Computed values

formula	space group	functional	formation energy from the elements [eV per atom]
SrCa3O4	Pm-3m	DFT-r2SCAN	-3.11